Calculated properties

Within r2SCAN, VRh5 (space group Cmmm, no. 65) is found to have a ΔEf of -0.29 eV/atom. Within r2SCAN+rVV10, KTlAgCl4 (space group Cmcm, no. 63) is found to have a ΔEf of -1.26 eV/atom. CsAgLaBr6 (space group C2, no. 5) was studied in r2SCAN+rVV10, where its ΔEf equals -1.50 eV/atom. Within r2SCAN, SrCdAsF (space group P4/nmm) is found to have a ΔEf of -2.06 eV/atom. Na2UO2(P2O7) (space group Pna21) was studied in r2SCAN, where its ΔEf equals -2.71 eV/atom. Within r2SCAN, LaPdF7 (space group P21/c) is found to have a ΔEf of -2.80 eV/atom. LiMnSb (space group P4/nmm, no. 129) was studied in r2SCAN, where its ΔEf equals -0.50 eV/atom. Within r2SCAN, VCrMn2 (space group P4/mmm, no. 123) is found to have a ΔEf of -0.13 eV/atom. Sr3CaPt (space group C2/c, no. 15) was studied in r2SCAN+rVV10, where its ΔEf equals -0.42 eV/atom. Within r2SCAN, Zr4Ag (space group C2/m, no. 12) is found to have a ΔEf of 0.01 eV/atom. Within r2SCAN, Sr2Au4Al3Sn (space group P-4m2, no. 115) is found to have a ΔEf of -0.66 eV/atom. ScCoPdZn (space group F-43m, no. 216) was studied in r2SCAN, where its ΔEf equals -0.46 eV/atom. Cs2SiH5F (space group I4mm, no. 107) was studied in r2SCAN, where its ΔEf equals -0.81 eV/atom. Within r2SCAN, Mg3PdAu4 (space group P4/mmm, no. 123) is found to have a ΔEf of -0.53 eV/atom. HfTi2Te6 (space group P-31m, no. 162) was studied in r2SCAN+rVV10, where its ΔEf equals -0.87 eV/atom. FeNiGa2 (space group P4/mmm, no. 123) was studied in r2SCAN, where its ΔEf equals -0.21 eV/atom.